Simulation summary

When Sc in place of Al paired with Sc in place of Al at the 180° domain wall on (10-10) in wurtzite AlN (the zigzag inversion boundary IDB*, charge 0, defect at (0.333, 0.667, 0) and (-0.333, 0.333, -0.5) of the non-polar parent's cell, one defect per 93 Å² of wall) is calculated with r2SCAN+rVV10 (remark: not checked against measurements), the defect–wall interaction energy, with attraction counted as positive is 0.154 eV and the absolute domain-to-domain energy difference of the defect is 0.000 eV.
When an Y_Hf–V_O pair at the 180° domain wall lying in the (100) plane of the polar o-phase (Pca2₁) of HfO2 (tetragonal mode preserved across the wall, polar layers in registry, q = +1, defect pair at (0.5, 0, 0.5) and (0.25, -0.25, 0.75) in the nonpolar parent cell, 3-fold coordinated O site, one pair per 51 Å² of wall) is calculated with HSE06 on r2SCAN+rVV10 geometries (remark: not checked against measurements; the wall slides freely from some places; the fixed cell favours places midway through a step; uncorrected for its images' field, which can attract the wall), the defect–wall interaction energy, with attraction counted as positive is 0.450 eV.